With r2SCAN+rVV10 with HSE06 band edges, we obtain for R-3m NaLuS2(10-14) on Fm-3m SrS(100) a barrier height for holes going from NaLuS$_2$ to SrS of -0.160 eV and a barrier height for electrons going from SrS to NaLuS$_2$ of -0.329 eV. Calculations on the orthorhombic Sr$_3$GeO(100)/cubic GaAs(110) interface with r2SCAN+rVV10 with HSE06 band edges yield a barrier height for holes going from Sr$_3$GeO to GaAs of 0.776 eV and a barrier height for electrons going from GaAs to Sr$_3$GeO of 0.128 eV. With r2SCAN+rVV10 with HSE06 band edges, we obtain for the orthorhombic NiFe$_2$O$_4$(011) [spinel (111)]/hexagonal MoSe$_2$(0001) interface a barrier height for holes going from NiFe$_2$O$_4$ to MoSe$_2$ of -1.51 eV and a barrier height for electrons going from MoSe$_2$ to NiFe$_2$O$_4$ of -0.399 eV. With r2SCAN+rVV10 with HSE06 band edges, we obtain for the orthorhombic Si$_2$N$_2$O(010)/orthorhombic ScAlO$_3$(110) interface a barrier height for holes going from Si$_2$N$_2$O to ScAlO$_3$ of 0.358 eV and a barrier height for electrons going from ScAlO$_3$ to Si$_2$N$_2$O of 0.473 eV. With r2SCAN+rVV10 with HSE06 band edges, we obtain for the cubic SrS(100)/cubic BAs(100) interface a barrier height for holes going from SrS to BAs of -1.75 eV and a barrier height for electrons going from BAs to SrS of -0.0912 eV. With r2SCAN+rVV10 with HSE06 band edges, we obtain for the hexagonal BeO(10$\bar{1}$0)/tetragonal AgInS$_2$(110) interface a barrier height for holes going from BeO to AgInS$_2$ of -2.90 eV and a barrier height for electrons going from AgInS$_2$ to BeO of 5.24 eV. With r2SCAN+rVV10 with HSE06 band edges, we obtain for the orthorhombic OsP$_2$(101)/tetragonal ZnGeAs$_2$(100) interface a barrier height for holes going from OsP$_2$ to ZnGeAs$_2$ of -0.0288 eV and a barrier height for electrons going from ZnGeAs$_2$ to OsP$_2$ of 0.327 eV. Calculations on the cubic GaSb(110)/cubic ScNiSb(110) interface with r2SCAN+rVV10 with HSE06 band edges yield a barrier height for holes going from GaSb to ScNiSb of -0.375 eV and a barrier height for electrons going from ScNiSb to GaSb of -0.121 eV. Calculations on P63/mmc MoTe2(0001) on I4/mmm Ba2ZnN2(001) with r2SCAN+rVV10 with HSE06 band edges yield a barrier height for holes going from MoTe$_2$ to Ba$_2$ZnN$_2$ of -0.471 eV and a barrier height for electrons going from Ba$_2$ZnN$_2$ to MoTe$_2$ of -0.446 eV. Calculations on the corundum-type Mg$_4$Nb$_2$O$_9$(0001)/pyrite-type RuTe$_2$(111) interface with r2SCAN+rVV10 with HSE06 band edges yield a barrier height for holes going from Mg$_4$Nb$_2$O$_9$ to RuTe$_2$ of -1.47 eV and a barrier height for electrons going from RuTe$_2$ to Mg$_4$Nb$_2$O$_9$ of 3.08 eV. With r2SCAN+rVV10 with HSE06 band edges, we obtain for the cubic PbTiO$_3$(110)/cubic BaSnO$_3$(110) interface, coincidence cell 3 a barrier height for holes going from PbTiO$_3$ to BaSnO$_3$ of 0.968 eV and a barrier height for electrons going from BaSnO$_3$ to PbTiO$_3$ of 1.09 eV. With r2SCAN+rVV10 with HSE06 band edges, we obtain for Fm-3m Li2Se(110) on F-43m GaSb(110) a barrier height for holes going from Li$_2$Se to GaSb of -2.26 eV and a barrier height for electrons going from GaSb to Li$_2$Se of 0.804 eV. Calculations on the tetragonal SnO$_2$(110)/cubic SiC$_2$N$_4$(110) interface with r2SCAN+rVV10 with HSE06 band edges yield a barrier height for holes going from SnO$_2$ to SiC$_2$N$_4$ of 0.556 eV and a barrier height for electrons going from SiC$_2$N$_4$ to SnO$_2$ of -2.15 eV. Calculations on P4/mmm K2PdCl4(201) on Fm-3m RbH(110), fit 2 with r2SCAN+rVV10 with HSE06 band edges yield a barrier height for holes going from K$_2$PdCl$_4$ to RbH of -2.31 eV and a barrier height for electrons going from RbH to K$_2$PdCl$_4$ of -3.17 eV. Calculations on the hexagonal MoSe$_2$(0001)/rhombohedral MgAl$_2$Se$_4$(0001) interface with r2SCAN+rVV10 with HSE06 band edges yield a barrier height for holes going from MoSe$_2$ to MgAl$_2$Se$_4$ of 0.0230 eV and a barrier height for electrons going from MgAl$_2$Se$_4$ to MoSe$_2$ of -0.534 eV. Calculations on the PbFCl-type NdSF(001)/cubic BaTe(100) interface with r2SCAN+rVV10 with HSE06 band edges (remark: 4f levels left out) yield a barrier height for holes going from NdSF to BaTe of -1.91 eV and a barrier height for electrons going from BaTe to NdSF of -1.90 eV. Calculations on the rhombohedral TlBiS$_2$(10$\bar{1}$4)/anti-PbCl2-type Cs$_2$S(001) interface, coincidence cell 2 with r2SCAN+rVV10 with HSE06 band edges yield a barrier height for holes going from TlBiS$_2$ to Cs$_2$S of 0.951 eV and a barrier height for electrons going from Cs$_2$S to TlBiS$_2$ of -1.87 eV. Calculations on P42/mnm ZnF2(110) on P-4m2 CdZnTe2(100) [zincblende (110)], fit 2 with r2SCAN+rVV10 with HSE06 band edges yield a barrier height for holes going from ZnF$_2$ to CdZnTe$_2$ of -4.69 eV and a barrier height for electrons going from CdZnTe$_2$ to ZnF$_2$ of -0.0637 eV. With r2SCAN+rVV10 with HSE06 band edges, we obtain for the cubic BaSnO$_3$(100)/monoclinic As$_2$Te$_3$(100) interface a barrier height for holes going from BaSnO$_3$ to As$_2$Te$_3$ of -1.20 eV and a barrier height for electrons going from As$_2$Te$_3$ to BaSnO$_3$ of 0.717 eV. With r2SCAN+rVV10 with HSE06 band edges, we obtain for the rhombohedral KLaO$_2$(0001)/hexagonal InN(0001)A interface a barrier height for holes going from KLaO$_2$ to InN of 0.739 eV and a barrier height for electrons going from InN to KLaO$_2$ of 5.18 eV. Calculations on the tetragonal ScVO$_4$(100)/orthorhombic MgB$_7$(011) interface with r2SCAN+rVV10 with HSE06 band edges yield a barrier height for holes going from ScVO$_4$ to MgB$_7$ of -3.00 eV and a barrier height for electrons going from MgB$_7$ to ScVO$_4$ of -1.02 eV. With r2SCAN+rVV10 with HSE06 band edges, we obtain for the hexagonal PrBr$_3$(10$\bar{1}$0)/cubic InP(110) interface (remark: 4f levels left out) a barrier height for holes going from PrBr$_3$ to InP of -2.14 eV and a barrier height for electrons going from InP to PrBr$_3$ of 0.787 eV. With r2SCAN+rVV10 with HSE06 band edges, we obtain for the cubic BeSe(100)/cubic MgS(100) interface a barrier height for holes going from BeSe to MgS of 0.957 eV and a barrier height for electrons going from MgS to BeSe of 0.458 eV. With r2SCAN+rVV10 with HSE06 band edges, we obtain for the rhombohedral AlF$_3$(10$\bar{1}$1)/palmierite-type Ba$_3$V$_2$O$_8$(0001) interface a barrier height for holes going from AlF$_3$ to Ba$_3$V$_2$O$_8$ of -8.57 eV and a barrier height for electrons going from Ba$_3$V$_2$O$_8$ to AlF$_3$ of -3.17 eV.